Calculated properties

Fe₄GaSb₃ (P6₃/mmc, No. 194); r²SCAN; ΔE_f 0.1 eV per atom